Simulation summary

## PdK2S2, slab cut parallel to the (100) plane, about 9 Å thick
HSE12s results
work function: 2.5 eV

## Al4Cu2Co, slab cut parallel to the (100) plane, about 12 Å thick (on the ordered crystal's own axes), with In for the outermost Al
HSEsol results
density of states within about 0.2 eV of the Fermi level: 0.330 states/eV per atom